At the r2SCAN with HSE06 band edges level, nickel disilicide/diamond(111) (remark: this method failed its lab check) shows an electron barrier of 4.22 eV and a hole barrier of 1.08 eV. According to r2SCAN with hybrid band edges, amorphous Sc0.8Ta0.2O1.24N0.31 on Si3Ge (remark: a learned potential made the glass; this method failed its lab check) has an electron barrier of 1.305 eV and a hole barrier of 2.404 eV. At the r2SCAN+rVV10 with dielectric-dependent hybrid r2SCAN band edges level, F-43m CuCl(110) on I-42d CuAlS2(110) (remark: this method missed its lab check) shows a valence offset (film less substrate) of -0.32 eV and a conduction offset (film less substrate) of -0.71 eV. According to DFT-r2SCAN, Te-doped Sc$_3$Si$_5$(11$\bar{2}$0)/Si(001) interface (Te on Si site) (1.12 x 10^14 cm^-2) (remark: a lone dopant may differ; an idealized interface; this method failed its lab check) has an electron barrier of 0.08 eV and a hole barrier of 0.69 eV. At the r2SCAN+rVV10 level, P4/nmm LaCuOSe(102) on Pm-3m SrTiO3(100) shows a work of separation of 1.42 J/m², a shortest distance across of 1.95 Å and an interface dipole of -0.46 eV. At the DFT-r2SCAN level, ruthenium dioxide/gallium nitride (000$\bar{1}$) shows an interface energy of -1.18 J/m². At the r2SCAN+rVV10 with HSE06 band edges level, the Fm$\bar{3}$m germanium telluride (110)/Pm$\bar{3}$m cesium chloride (110) heterojunction shows a valence offset (film less substrate) of 2.91 eV and a conduction offset (film less substrate) of -3.40 eV. According to r2SCAN+rVV10, P6$_3$/mmc ZrNi$_3$(0001) on top of F$\bar{4}$3m indium antimonide (111)A (remark: this method failed a lab check: work of separation) has a work of separation of 2.17 J/m². At the r2SCAN+rVV10 level, P6$_3$mc zinc oxide (10$\bar{1}$0) on top of 6H silicon carbide (0001)B shows a work of separation of 3.59 J/m², a shortest distance across of 1.66 Å and an interface dipole of -0.78 eV. According to r2SCAN+rVV10 with HSE06 band edges, the R3m germanium telluride (11$\bar{2}$0)/Fm$\bar{3}$m magnesium oxide (100) heterojunction has a valence offset (film less substrate) of 1.71 eV and a conduction offset (film less substrate) of -4.28 eV. According to r2SCAN+rVV10, P$\bar{6}$2m palladium silicide (11$\bar{2}$1) on top of I$\bar{4}$2d silver gallium telluride (110) (remark: this method failed a lab check: work of separation) has a work of separation of 1.08 J/m². According to DFT-r2SCAN, F as an interstitial at the interface of Al(001) on Si(001) (0.42×10¹⁴ per cm²) (remark: another sort of site lies lower; an idealized interface; this method failed its lab check) has a shift of the electron barrier (doped less clean) of 0.00 eV. According to DFT-r2SCAN, Al-doped TiSi(001)/Si(111) interface (Al on Si site) (1.95 x 10^14 cm^-2) (remark: a nearly equal site gives another shift; an idealized interface; this method failed its lab check) has an electron barrier of 0.63 eV and a hole barrier of 0.14 eV. At the r2SCAN+rVV10 with HSE06 band edges level, 1L-SnS$_2$/ruthenium(0001) (remark: the sheet didn't stay whole; this method failed a lab check: a barrier's change between two contacts, against spectra) shows an electron barrier of 0.891 eV and a hole barrier of 1.573 eV. At the r2SCAN+rVV10 with dielectric-dependent hybrid r2SCAN band edges level, the I$\bar{4}$2d silver aluminum sulfide (103)/I$\bar{4}$2d copper indium sulfide (103) heterojunction (remark: not checked against measurements) shows a valence offset (film less substrate) of -1.32 eV and a conduction offset (film less substrate) of 1.33 eV. At the DFT-r2SCAN level, IrSn$_2$/cadmium sulfide (0001) shows an interface energy of 0.77 J/m². At the r2SCAN+rVV10 with HSE06 band edges level, 1L-SnSe/titanium nitride (110) (remark: the sheet didn't stay whole; this method failed a lab check: a barrier's change between two contacts, against spectra) shows an electron barrier of 0.714 eV and a hole barrier of 0.832 eV. At the r2SCAN+rVV10 level, P$\bar{6}$m2 tantalum nitride (10$\bar{1}$0) on top of Pnnm iron diarsenide (101) (remark: this method failed a lab check: work of separation) shows a work of separation of 2.08 J/m². According to r2SCAN+rVV10 with HSE06 band edges, the Fm$\bar{3}$m strontium selenide (100)/R$\bar{3}$c gallium oxide (10$\bar{1}$1) heterojunction has a valence offset (film less substrate) of 2.48 eV and a conduction offset (film less substrate) of 0.78 eV. At the r2SCAN+rVV10 with HSE06 band edges level, the P4/mmm PdHg(101)/P$\bar{4}$m2 HgCdTe$_2$(100) [zincblende (110)] interface (remark: this method failed a lab check: a barrier's change between two metals on one substrate) shows an electron barrier of -0.20 eV and a hole barrier of 0.64 eV. According to r2SCAN+rVV10, Fd$\bar{3}$m LaMg$_2$(110) on top of Pnma nickel germanide (101) has a work of separation of 2.54 J/m², a shortest distance across of 2.48 Å and a contact potential of -1.30 eV. According to r2SCAN+rVV10, the BaCNSCl(H$_2$O) homobilayer (remark: this method failed a lab check: normal stiffness) has a normal stiffness of 42.8 GPa/nm. At the r2SCAN+rVV10 level, R$\bar{3}$m PdCoO$_2$(01$\bar{1}$2) on top of Fddd SrN$_6$(011) (remark: this method failed a lab check: work of separation) shows a work of separation of 0.91 J/m². According to DFT-HSE06, In_Si at the C54-TiSi$_2$(010)/Si(001) interface (1.35 x 10^14 cm^-2) (remark: the contact is strongly strained; the reference site may not be converged; an idealized interface; the same calculation in r2SCAN failed its lab check) has a segregation energy (from the interior of Si) of -1.80 eV, a segregation energy (from the interior of C54-TiSi2) of -1.55 eV and a partition energy (inside C54-TiSi2 less inside Si) of -0.25 eV. According to r2SCAN+rVV10 with HSE06 band edges, CuPd(110)/hafnium oxide (100) (polar orthorhombic hafnia structure) has an electron barrier of 2.16 eV. According to r2SCAN+rVV10, F$\bar{4}$3m DyNiSb(100) on top of P4/nmm lanthanum oxyfluoride (001) has a work of separation of 1.29 J/m², a shortest distance across of 2.22 Å and an interface dipole of 0.32 eV. At the r2SCAN+rVV10 level, F-43m ZnTe(110) on Cmcm MgTi2O5(001) shows a work of separation of 0.37 J/m², a shortest distance across of 1.97 Å and an interface dipole of 1.38 eV. At the r2SCAN+rVV10 level, R$\bar{3}$m RbTmO$_2$(10$\bar{1}$4) on top of P4$_2$/mnm RuIn$_3$(100) shows a work of separation of 0.82 J/m², a shortest distance across of 2.17 Å and an interface dipole of -2.45 eV. According to r2SCAN+rVV10 with HSE06 band edges, the Pm$\bar{3}$m ZrRu(110)/Pm$\bar{3}$m CsHgF$_3$(110) interface (remark: this method failed a lab check: a barrier's change between two metals on one substrate) has an electron barrier of -0.08 eV and a hole barrier of 2.41 eV. At the r2SCAN+rVV10 with HSE06 band edges level, Fd-3m Ag2MoO4(111) on P63/mmc InGaO3(0001) shows a valence offset (film less substrate) of 1.76 eV and a conduction offset (film less substrate) of 1.96 eV. At the r2SCAN+rVV10 level, Pnma yttrium scandate (001) on top of Fd$\bar{3}$m magnesium aluminate (110) shows a work of separation of 2.63 J/m², a shortest distance across of 1.77 Å and an interface dipole of -0.77 eV. According to r2SCAN+rVV10, F-43m YNiBi(110) on Fd-3m La2Zr2O7(110) has a work of separation of 0.87 J/m², a shortest distance across of 1.95 Å and an interface dipole of 1.71 eV.